First-principles data

orthorhombic GeSi4Sn3 (#35), -0.8% biaxial strain in the (001) plane | PET-OMAD-S (machine-learned potential) | energy relative to the unstrained cell 0.832 meV/atom | mean in-plane stress, positive in tension -0.696 GPa
BaSrTi2O6 (Amm2), +3% biaxial strain in the (001) plane | PBEsol | energy relative to the unstrained cell 22.51 meV/atom | mean in-plane stress, positive in tension 9.499 GPa
Hf3C2N (C2/m), +0.75% biaxial strain in the (010) plane | PET-OMAD-S (machine-learned potential) | energy relative to the unstrained cell 2.082 meV/atom | mean in-plane stress, positive in tension 3.722 GPa
C5Si3, two-dimensional crystal, +0.8% biaxial strain in its plane | LDA | energy relative to the unstrained cell 2.339 meV/atom | mean in-plane stress, positive in tension 2.401 N/m